First-principles data

With PBEsol, we obtain for a freestanding sheet of SbSe4Ti a lattice parameter along the a axis of 3.595 angstrom, a unit cell dimension b of 6.622 angstrom and a thickness between the outermost atoms of 3.155 angstrom.
Calculations on FH4Na5 (R-3m, rhombohedral) with r2SCAN yield a lattice parameter along the a axis of 3.355 angstrom and a c-axis lattice parameter of 41.11 angstrom.
Calculations on Mo_{Ta} in barium metatantalate (C2/m, monoclinic) (1 of 12 replaced) with HSE06 yield a lattice parameter along the a axis of 9.951 angstrom, a unit cell dimension b of 3.913 angstrom, a c-axis lattice parameter of 7.855 angstrom, a ⟨dNN⟩ (dopant site, 6-fold coordination) of 1.989 angstrom and a relative variation of the volume per atom of -0.319 %.
Calculations on IrMoO6Ru (P3m1, trigonal) with r2SCAN yield a lattice parameter along the a axis of 3.481 angstrom, a c-axis lattice parameter of 8.306 angstrom, a crystal density of 9.246 g/cc, an average distance from each atom to its closest neighbor of 2.076 angstrom and a shortest nearest-neighbor distance of 2.036 angstrom.
With r2SCAN+D3(BJ), we obtain for HfPtS6Sn (P3m1, trigonal) a lattice parameter along the a axis of 3.606 angstrom and a c-axis lattice parameter of 17.04 angstrom.
With r2SCAN, we obtain for Si_{Sb} in AsB4PSb2 (I-42m, tetragonal) (1 of 8 replaced) a lattice parameter along the a axis of 4.898 angstrom, a c-axis lattice parameter of 9.939 angstrom, a ⟨dNN⟩ (dopant site, 4-fold coordination) of 2.059 angstrom and a relative variation of the volume per atom of -2.270 %.
With r2SCAN, we obtain for AlFe3Ni4 (C2/m, monoclinic) a lattice parameter along the a axis of 5.139 angstrom, a unit cell dimension b of 5.141 angstrom and a c-axis lattice parameter of 7.361 angstrom.
With r2SCAN, we obtain for P_{Se} (site 2 of 4) in Cd3SSe2 (P3m1, trigonal) (x_P = 25%) a lattice parameter along the a axis of 4.225 angstrom, a c-axis lattice parameter of 21.04 angstrom, a ⟨dNN⟩ (dopant site, 4-fold coordination) of 2.563 angstrom and a relative variation of the volume per atom of -2.197 %.
Calculations on N substituting for O (4-fold site) in NaC2O2 (P21/c) (6.25% N) with HSE06 yield a lattice parameter along the a axis of 3.526 angstrom, a unit cell dimension b of 6.954 angstrom, a c-axis lattice parameter of 10.42 angstrom, a mean shortest interatomic distance from the doping site of 1.240 angstrom and a relative variation of the volume per atom of 1.473 %.
Calculations on Zr substituting for Nb (site 2 of 3) in Nb5Cr (Cmmm) (10% Zr) with r2SCAN yield a lattice parameter along the a axis of 4.771 angstrom, a unit cell dimension b of 13.38 angstrom, a c-axis lattice parameter of 3.251 angstrom, a ⟨dNN⟩ (dopant site, 14-fold coordination) of 3.050 angstrom and a relative variation of the volume per atom of 2.010 %.
Calculations on Cl11N3P4 (R3, rhombohedral) with HSE06 yield a lattice parameter along the a axis of 10.94 angstrom.
Experimentally, GeTe (R3m) has a = 4.17, c = 10.66 Å (rhombohedral). Calculations on alpha-germanium monotelluride (R3m, rhombohedral) with r2SCAN yield a lattice parameter along the a axis of 4.186 angstrom and a c-axis lattice parameter of 11.07 angstrom.